B3LYP-D4/C-PCM run on second TS in the aqueous Si-O bond-breaking reaction between H3PO4 and the Si(OH)3-OSi(OH)2F cluster model of SiO2, 3 further explicit waters, etchant at 1 mol/L, associative path; at this point: H transfer finished: Si–O distance to the leaving group = 1.659 Å, magnitude of the unstable-mode frequency = 474 1/cm
B3LYP-D4/C-PCM run on the third transition state in the aqueous cleavage of the Si-O bond of Si(OH)3-OSi(OH)3 (a cluster model of SiO2) by HF, 6 further explicit waters, etchant at 1 mol/L, associative path; at this point: Si-O breaks finished: Si–O distance to the leaving group = 2.267 Å, magnitude of the unstable-mode frequency = 134 1/cm
B3LYP-D4/C-PCM run on the second transition state in the aqueous cleavage of the Si-O bond of SiF3-OAl(OH)3⁻ (a cluster model of a silicate of Al) by H3PO4, 3 further explicit waters, etchant at 1 mol/L, associative path; at this point: H transfer finished: Si–O distance to the leaving group = 1.666 Å, magnitude of the unstable-mode frequency = 450 1/cm
B3LYP-D4/C-PCM run on intermediate in the aqueous cleavage of the Si-O bond of Si(CH2CH2CF3)(OH)2-OSiH3 (a cluster model of a low-k film or a silane's monolayer) by H3PO4, 3 further explicit waters, etchant at 1 mol/L, associative path; at this point: adduct finished: Si–O distance to the leaving group = 2.055 Å
B3LYP-D4/C-PCM run on the second transition state in the aqueous cleavage of the Si-O bond of Si(OSiH3)3-OSiH3 (a cluster model of SiO2) by OH⁻ with N(CH3)4⁺, 3 further explicit waters, etchant at 1 mol/L, its parts already together, associative path; at this point: Si-O breaks finished: Si–O distance to the leaving group = 2.383 Å, magnitude of the unstable-mode frequency = 158 1/cm
B3LYP-D4/C-PCM run on intermediate in the aqueous cleavage of the Si-O bond of Si(CH3)2(OH)-OSi(OH)3 (a cluster model of a low-k organosilicate) by two HF, 3 further explicit waters, etchant at 1 mol/L, its parts already together, associative path; at this point: adduct finished: Si–O distance to the leaving group = 1.653 Å, Si–F bond distance (new bond) = 1.806 Å, ∠(new ligand–central atom–leaving group) = 91 deg
B3LYP-D4/C-PCM run on first intermediate of Si–O bond scission in Si(OH)3-OSi(OSiH3)3 (SiO2 cluster model) by H3PO4 in water, 3 further explicit waters, etchant at 1 mol/L, associative path; at this point: adduct finished: Si–O distance to the leaving group = 1.677 Å
B3LYP-D4/C-PCM run on second transition state in the aqueous cleavage of the Si-O bond of Si(CH2CH2CF3)(CH3)2-OSiH3 (a cluster model of a silylated oxide or low-k film) by acid hydrolysis with H3O⁺, 3 further explicit waters, etchant at 1 mol/L, associative path; at this point: Si-O breaks finished: Si–O distance to the leaving group = 2.340 Å, magnitude of the unstable-mode frequency = 54 1/cm
B3LYP-D4/C-PCM run on TS3 for H2O-mediated Si-O bond rupture in Si(OSiH3)F2-OSiH3, a cluster representing SiO2, in aqueous solution, 2 further explicit waters, in pure water, associative path; at this point: H transfer finished: Si–O distance to the leaving group = 1.815 Å, magnitude of the unstable-mode frequency = 511 1/cm
B3LYP-D4/C-PCM run on the second transition state in the aqueous cleavage of the Si-O bond of Si(OH)2-O in the ring Si(OH)2O(SiH2O)3 (a cluster model of SiO2) by H2F3⁻, 3 further explicit waters, etchant at 1 mol/L, associative path; at this point: Si-O breaks and H transfer finished: Si–O distance to the leaving group = 1.960 Å, magnitude of the unstable-mode frequency = 548 1/cm
B3LYP-D4/C-PCM run on reaction intermediate for Si–O bond cleavage by OH⁻ in the SiO2 cluster model Si(OH)F2-OSiH3 in aqueous solution, 2 further explicit waters, etchant at 1 mol/L, associative path; at this point: adduct finished: Si–O distance to the leaving group = 1.669 Å
B3LYP-D4/C-PCM run on fourth intermediate in the aqueous cleavage of the Si-N bond of SiF3-NHSiH3 (a cluster model of silicon nitride) by water (helped by H2SO4), 3 further explicit waters, etchant at 1 mol/L, its parts already together, associative path; at this point: adduct finished: Si–O bond distance (new bond) = 1.650 Å, ∠(new ligand–central atom–leaving group) = 88 deg
B3LYP-D4/C-PCM run on first transition state in the aqueous cleavage of the Si-O bond of Si(CH3)(OH)2-OSiH3 (a cluster model of a low-k organosilicate) by water, 2 further explicit waters, in pure water, associative path; at this point: Si-O forms and 2 H transfers finished: Si–O distance to the leaving group = 1.803 Å, magnitude of the unstable-mode frequency = 351 1/cm, Si···O distance for the bond being formed = 1.804 Å, ∠(incoming group···central atom–leaving group) = 174 deg
ωB97X-D3(BJ) run on gas-phase reaction MoOCl4 + Si(OCH3)(OSiH3)3 → Mo(OSi(OSiH3)3)(CH3O)Cl4, second reactant: a molecular model of a methoxy group; surface modeled: silica finished: Si–O distance in the product (broken bond) = 4.96 Å, Si–O Mayer bond order in the product (broken bond) = 0.00, length of the newly formed Mo–O bond in the product = 1.80 Å, Mayer bond order (MBO) of the newly formed Mo–O bond in the product = 1.21, length of the newly formed Si–O bond in the product = 1.67 Å, Mayer bond order (MBO) of the newly formed Si–O bond in the product = 0.91
B3LYP-D4/C-PCM run on the intermediate in the aqueous cleavage of the Si-O bond of Si(CH3)(OH)2-OSi(OH)3 (a cluster model of a low-k organosilicate) by water (helped by NH3), 3 further explicit waters, etchant at 1 mol/L, associative path; at this point: adduct finished: Si–O distance to the leaving group = 1.680 Å
B3LYP-D4/C-PCM run on the second transition state in the aqueous cleavage of the Si-O bond of Si(CH3)2F-OSiH3 (a cluster model of a low-k organosilicate) by water, 3 further explicit waters, in pure water, associative path; at this point: H transfer finished: Si–O distance to the leaving group = 1.805 Å, magnitude of the unstable-mode frequency = 371 1/cm